We ran PBEsol on r²SCAN+rVV10 geometries on a free-standing (101) slab of tetragonal (P42/nmc) HfO<sub>2</sub> with 3 cation layers (indexed on a 3.6 × 3.6 × 5.2 Å cell, in-plane lattice relaxed, with areas as cut, bare) (remark: not checked against measurements) and found that its energy of the crystal that it was cut from relative to the bulk monoclinic (P21/c) phase is 134.8 meV per cation.

We ran LAK on r²SCAN geometries on a Ga atom (bonded to 5 O at 1.85 to 2.16 Å) in amorphous indium-gallium oxide (1:2 In:Ga) (defect-free, quenched sample 1) (remark: such values missed their lab check; a learned potential made the glass; the sign means little, as η is near 1) and found that its quadrupole coupling C_Q of ⁷¹Ga is -14.8 MHz.

When *SiCl<sub>3</sub>N(CH<sub>3</sub>)<sub>2</sub> → *SiCl<sub>2</sub>N(CH<sub>3</sub>)<sub>2</sub> + *Cl on NiSi<sub>2</sub>(111) (Si-terminated) is calculated with RPBE//rev-vdW-DF2 (remark: the reactant is unbound in this method, so this means little), the activation barrier from the adsorbed reactant is 1.27 eV.

We ran HSE06 on r²SCAN geometries on an O atom (bonded to 2 In and 2 Zn; 3.61 Å from the defect) at an O vacancy (charge 0; the missing O was bonded to 3 In; nearest metals In at 1.8 Å, In at 1.9 Å, In at 2.5 Å, In at 3.2 Å and Zn at 3.5 Å) in a-InGaZnO (In:Ga:Zn = 2:1:2) (remark: such values missed their lab check; a learned potential made the glass) and found that its quadrupole coupling C_Q of ¹⁷O is 2.96 MHz.

We ran DFT (r2SCAN) on an In atom (bonded to 5 O and 1 H; to 6 O without the defect; 2.34 Å from the defect) at an O vacancy holding one H (charge +1; as H on metal; the missing O was bonded to 3 In and 1 Zn; nearest metals Zn at 1.8 Å, In at 2.2 Å, In at 2.3 Å, In at 2.5 Å and Zn at 3.0 Å) in amorphous InGaZnO4 (remark: such values missed their lab check, which had only other elements; a learned potential made the glass) and found that its quadrupole coupling C_Q of ¹¹⁵In is -222 MHz and its field-gradient asymmetry η is 0.24.

When the elementary step SiIN(CH<sub>3</sub>)<sub>2</sub>* + * → N(CH<sub>3</sub>)<sub>2</sub>* + SiI* on tetragonal MoSi<sub>2</sub>(112) with Si termination is calculated with RPBE//rev-vdW-DF2 (remark: not checked against measurements; the surface itself rearranges), the reaction energy (each species adsorbed separately) is -0.30 eV.

We ran r²SCAN+rVV10 on a C atom (bonded to 3 H and Si) of gaseous tris(dimethylamino)(methyl)silane (SiMe(NMe2)3) (isolated molecule) and found that its bond length C-H is 1.09 Å and its bond length C-Si is 1.87 Å.

When an In atom (bonded to 5 O; to 6 O without the defect; 2.62 Å from the defect) at an O vacancy holding one H (charge +1; as H on metal; the missing O was bonded to 4 In and 1 Zn; nearest metals Zn at 1.9 Å, In at 2.4 Å, In at 2.6 Å, In at 2.8 Å and In at 2.8 Å) in amorphous In-Zn oxide (In:Zn = 5:1) is calculated with DFT (r2SCAN) (remark: such values missed their lab check, which had only other elements; a learned potential made the glass), the quadrupole coupling C_Q of ¹¹⁵In is -189 MHz and the field-gradient asymmetry η is 0.21.

We ran PBEsol on rescaled r²SCAN geometries (VASP) on interstitial silver at an intrinsic stacking fault on the (111) plane of germanium (Fd-3m) (charge +1) (remark: not checked against measurements) and found that its segregation energy (on the lowest site in the fault, negative if bound) is -0.194 eV.

We ran a collision-limit estimate on ωB97M-V//PBE0-D3(BJ) on the gas-phase reaction [FeBr2]2 → 2 FeBr2 (remark: not checked against measurements; spin-contaminated; a ground state's spin is unsure) and found that its log10 of an upper bound on the high-pressure rate constant in s⁻¹ (200 °C) is 2.3, its log10 of an upper bound on the high-pressure rate constant in s⁻¹ (300 °C) is 5.1 and its log10 of an upper bound on the high-pressure rate constant in s⁻¹ (400 °C) is 7.1.

We ran optB88-vdW//rev-vdW-DF2 on the reaction TaH2Cp2* → TaHCp2* + H* on Si-terminated TaSi2(10-12) (remark: this method puts whole depositions too far uphill) and found that its reaction energy (each species adsorbed separately) is 0.07 eV.

When the gas-phase DEA reaction C<sub>2</sub>H<sub>3</sub> + e⁻ → CH<sub>2</sub>C + H⁻ (parent molecule: vinyl radical) is calculated with B2GP-PLYP-D3(BJ)//ωB97X-D3(BJ) (remark: not checked against measurements), the thermochemical threshold energy at 0 K is 2.87 eV.

We ran DFT (r2SCAN) on the Li-Rh-Al compound LiRhAl<sub>2</sub> (Fm-3m) (remark: not checked against measurements) and found that its product ρλ of resistivity and mean free path (constant mean free path) is 8.37 ×10⁻¹⁶ Ω m².

We ran HSE06 on r²SCAN+rVV10 geometries on HfO<sub>2</sub>:Ba (Pca2₁, 9.38% cation-site substitution, 4.69% of O sites vacant for charge balance) (stress-free, one quasi-random Hf29Ba3O61 cell, uniform polarization reversal with oxygen crossing the cation planes, through Pbcm) (remark: a more distorted form of the stress-free polar phase is lower; includes an atom's hop to another site) and found that its computed band gap (at the transition state) is 4.89 eV.

We ran HSE06-D3(BJ)//r²SCAN+rVV10 on the reaction La* + F* + Ga(NMe2)3(g) → La(NMe2)* + GaF(NMe2)2(g) at a top La atom (originally bonded to 9 F) on LaF<sub>3</sub>(0001) slab (1.33 nm² cell) (remark: not checked against measurements) and found that its reaction energy of the ligand's uptake is 0.99 eV.

When glide on (111) with slip vector 1/2[1-10] in titanium(IV) carbide (Fm-3m) is calculated with RPBE on r²SCAN geometries (remark: not checked against measurements), the unstable stacking fault energy (also relaxed sideways) is 2669 mJ/m².